Task: estimate the HSE06 hybrid DFT result for ScAm2TaO6 [P21/c].
Answer: calculated E_g^dir 1.30 eV

Task: estimate the HSE06 hybrid DFT result for CdF6Pb [R-3].
Answer: calculated E_g^dir 4.30 eV, bandgap calculated with spin–orbit coupling (SOC) 4.30 eV and calculated direct band gap with SOC 4.30 eV

Task: estimate the HSE06 hybrid DFT result for LiMg2NpO6 [R3].
Answer: calculated E_g^dir 3.05 eV, bandgap calculated with spin–orbit coupling (SOC) 2.74 eV and calculated direct band gap with SOC 2.76 eV

Task: estimate the HSE06 hybrid DFT result for AsAuO4Pb [P2/c].
Answer: calculated E_g^dir 2.28 eV, bandgap calculated with spin–orbit coupling (SOC) 2.00 eV and calculated direct band gap with SOC 2.00 eV